HISS predicts that a Bi-on-La substitution in hexagonal La₂O₃ in P3̄m1 (overall spin moment 1 μB when the defect charge is +1, 0 μB when it is 0) (remark: one charge is never the lowest (negative U); the host also self-traps holes; from an extrapolated curve; such barriers missed their lab check, and real ones can be far lower) has a classical capture barrier from the configuration-coordinate curves (hole capture at charge 0) of 0.04 eV.

HISS gives a defect pair of a Zr-on-Si substitution and the O self-interstitial in low quartz (SiO₂) (overall spin moment 2 μB when the defect charge is +2, 1 μB when it is +1) (remark: it has rearranged away from the named sites; one vibration describes it poorly; such barriers missed their lab check, and real ones can be far lower) a classical capture barrier from the configuration-coordinate curves (hole capture at charge +1) of 0.25 eV.

HISS predicts that an interstitial W atom in m-HfO₂ (overall spin moment 1 μB when the defect charge is -1, 0 μB when it is -2) (remark: the carrier changes its orbital on the way; such barriers missed their lab check, and real ones can be far lower) has a classical capture barrier from the configuration-coordinate curves (electron capture at charge -1) of 0.05 eV and a Marcus capture barrier (electron capture at charge -1) of 0.02 eV.

DFT-HSE06 gives a vanadium-on-Ti substitution in rutile (TiO₂) (overall spin moment 1 μB when the defect charge is 0, 2 μB when it is -1) (remark: depends on the cell's size; the host also self-traps holes; such barriers missed their lab check, and real ones can be far lower) a classical capture barrier from the configuration-coordinate curves (hole capture at charge -1) of 0.72 eV and a Marcus capture barrier (hole capture at charge -1) of 0.25 eV.

HISS predicts that a defect pair of a Ga-on-Si substitution and a vacancy on the Si sublattice in 4H-SiC (hh configuration (hexagonal Si site + hexagonal Si site), total magnetic moment 1 μB for q = 0 and 2 μB for q = -1, metastable configuration for q = -1) (remark: the same atoms are lower as another defect; may be a broken-symmetry spin state; the spin is unsure; the pair isn't bound at some charges; such barriers missed their lab check, and real ones can be far lower) has a classical capture barrier from the configuration-coordinate curves (hole capture at charge -1) of 0.25 eV and a Marcus capture barrier (hole capture at charge -1) of 0.14 eV.

DD-r2SCAN predicts that Os on Ga's site in beta-Ga2O3 in C2/m (on the Ga site with 6 O neighbours at a mean 2.00 Å, net spin 2 μB at charge +1 and 1 μB at charge 0) (remark: such barriers missed their lab check, and real ones can be far lower) has a classical capture barrier from the configuration-coordinate curves (electron capture at charge +1) of 0.12 eV and a Marcus capture barrier (electron capture at charge +1) of 0.11 eV.

HISS predicts that a Cu-on-Al substitution in α-Al₂O₃ (overall spin moment 2 μB when the defect charge is 0, 1 μB when it is -1) (remark: the carrier changes its orbital on the way; such barriers missed their lab check, and real ones can be far lower) has a classical capture barrier from the configuration-coordinate curves (hole capture at charge -1) of 0.61 eV and a Marcus capture barrier (hole capture at charge -1) of 0.49 eV.

HISS predicts that Ge on Si's site next to N on Si's site in diamond cubic Si in Fd-3m (net spin 1 μB at charge 0 and 0 μB at charge -1) (remark: from an extrapolated curve; such barriers missed their lab check, and real ones can be far lower) has a classical capture barrier from the configuration-coordinate curves (hole capture at charge -1) of 0.47 eV.

DD-r2SCAN predicts that an Ir-on-Zr substitution in monoclinic ZrO₂ (overall spin moment 1 μB when the defect charge is 0, 0 μB when it is -1) (remark: the host also self-traps holes; from an extrapolated curve; such barriers missed their lab check, and real ones can be far lower) has a classical capture barrier from the configuration-coordinate curves (hole capture at charge -1) of 1.46 eV.